We ran LDA on r2SCAN+rVV10 geometries on a slab model of the orthorhombic Pca21 HfO2 (011) surface (free-standing, 8 cation layers) (polar axis [001], F-substituted surfaces, 2 O per 37 Å² on each face exchanged for 2 F apiece) (remark: not checked against measurements; includes the effect of the field from its faces' net charge; rough, as the bare film leaves this phase) and found that its energy change from the bare film (per O replaced by 2 F, taking up HF and giving off H2O, negative if favorable) is -2.054 eV.